Computed values

Compound & Symmetry & Case & Theory & Remark & Result \\
\hline
cubic zinc telluride & F-43m & hydrogen substituting for tellurium, 1×10²⁰ cm⁻³ defects in the +1 charge state, H displaced on relaxation into an interstitial–vacancy-like pair, without phonon–carrier scattering & r2SCAN + T-matrix and Boltzmann transport & this method missed its lab check on dopants that give free carriers; the defect's scattering is probably a little low & 300 K lattice thermal conductivity with phonon MFPs boundary-limited to 20 nm 2.05 W/m-K; 300 K lattice thermal conductivity with phonon MFPs boundary-limited to 100 nm 3.40 W/m-K; 300 K lattice thermal conductivity with phonon MFPs boundary-limited to 1000 nm 5.41 W/m-K \\
beta-silicon carbide & - & copper substituting for silicon, charge state -1, 2 unpaired electrons, free-carrier scattering neglected, defect concentration 1 × 10²⁰ cm⁻³ & r2SCAN + T-matrix and Boltzmann transport & this method missed its lab check on dopants that give free carriers; leaves out scattering by the defect's spin or reorientation; may not be converged in the phonon mesh; rough, as its electronic state depends on the k-points; sensitive to a small gap between the defect's levels & κL (300 K, defect mass perturbation only) 294 W/m-K \\